{"compound": "monoclinic Sn2MgO3", "space_group": "C2/m", "system": "-3% biaxial strain parallel to (001)", "method": "HSE06+D3", "longest center-to-vertex distance in the Mg coordination polyhedron [angstrom]": 1.998, "strain perpendicular to the (001) plane [%]": 0.375}
{"compound": "orthorhombic Zn3Mg2S2Se3", "space_group": "Imm2", "system": "+1% biaxial strain parallel to (010)", "method": "HSE06", "longest center-to-vertex distance in the Mg coordination polyhedron [angstrom]": 2.567, "strain perpendicular to the (010) plane [%]": -0.746}
{"compound": "orthorhombic CdMg3F8", "space_group": "Cmmm", "system": "+3% biaxial strain parallel to (100)", "method": "PBEsol", "longest center-to-vertex distance in the Mg coordination polyhedron [angstrom]": 2.126, "strain perpendicular to the (100) plane [%]": -1.510}
{"compound": "orthorhombic Al2Ga2ZnMgO8", "space_group": "Imm2", "system": "-0.5% biaxial strain parallel to (001)", "method": "HSE06", "longest center-to-vertex distance in the Mg coordination polyhedron [angstrom]": 1.965, "strain perpendicular to the (001) plane [%]": 0.562}
{"compound": "MgTa2S4", "space_group": "Imm2", "system": "at 8 GPa", "method": "HSE06", "longest center-to-vertex distance in the Mg coordination polyhedron [angstrom]": 2.531, "volumetric change [%]": -6.542}
{"compound": "monoclinic Cd3MnMg4S4Te4", "space_group": "Cm", "system": "uniaxial strain ∥ [010]: +1.5%", "method": "r2SCAN", "longest center-to-vertex distance in the Mg coordination polyhedron [angstrom]": 2.783, "average strain perpendicular to the loading direction [%]": -0.533}
{"compound": "orthorhombic MgSrSi", "space_group": "Pnma", "method": "HSE06", "longest center-to-vertex distance in the Mg coordination polyhedron [angstrom]": 2.970}
{"compound": "orthorhombic Bi2MgBa2", "space_group": "Cmc21", "system": "uniaxial strain ∥ [010]: -2.4%", "method": "r2SCAN", "longest center-to-vertex distance in the Mg coordination polyhedron [angstrom]": 3.120, "average strain perpendicular to the loading direction [%]": 0.765}
{"compound": "monoclinic Mg2BaSi2O7", "space_group": "C2/c", "system": "uniaxial strain ∥ [100]: -1%", "method": "r2SCAN", "longest center-to-vertex distance in the Mg coordination polyhedron [angstrom]": 2.196, "average strain perpendicular to the loading direction [%]": 0.234}
{"compound": "orthorhombic Sn4Ir4MgLi", "space_group": "Pmm2", "system": "+1.5% biaxial strain parallel to (001)", "method": "r2SCAN", "longest center-to-vertex distance in the Mg coordination polyhedron [angstrom]": 3.221, "strain perpendicular to the (001) plane [%]": -1.691}
{"compound": "orthorhombic Co2La2Mg", "space_group": "Cmmm", "system": "uniaxial strain ∥ [001]: +1.2%", "method": "PBEsol", "longest center-to-vertex distance in the Mg coordination polyhedron [angstrom]": 3.034, "average strain perpendicular to the loading direction [%]": -0.433}
{"compound": "orthorhombic AlMg2SbN4", "space_group": "Pmn21", "method": "HSE06", "longest center-to-vertex distance in the Mg coordination polyhedron [angstrom]": 2.108}